Ag2LiSi [Fm-3m], lattice fixed to that of LiCu2Si; HSE12s+SOC; calculated Eg: 0.00 eV
HgSSe4Zn4 [R3m]; HSE12s; calculated Eg: 1.30 eV
barium zincate (BaZnO2) [R-3m]; MGGAC; calculated Eg: 2.89 eV
BiF6Ga [R-3], biaxially strained by +1% in the (11-20) plane; PBE0+SOC (remark: doubtful: the k-points may have missed a band edge, or a crossing of bands); calculated Eg: 6.27 eV
CdPbGeO4 [Pmc21]; HSE06 hybrid DFT (remark: doubtful); calculated Eg: 0.33 eV
tetrafluoroethylene (C2F4) [P2_1/c], pressure: 1 GPa; DSH; calculated Eg: 9.90 eV
lithium tetrafluoroborate (LiBF4) [Cmcm]; DD-RSH-CAM; calculated Eg: 16.47 eV
InNiPdSc [F-43m]; HSE06 hybrid DFT; calculated Eg: 0.00 eV